Simulation summary

With harmonic transition-state theory on RPBE//rev-vdW-DF2, we obtain for the reaction SiHCl3* → SiHCl2* + Cl* on Ni-terminated δ-Ni2Si(100) (axes b < a < c) precovered with 5.7 CO per nm² (1.05 nm² cell) (remark: the saddle has no imaginary mode on a rigid slab; the layer rearranges into a higher form than its reference, and a lower one may exist; the barrier may be too low, as DFT didn't follow the whole path) a log10 of the reactive sticking coefficient at 300 °C, neglecting site blocking by the layer of -17.8.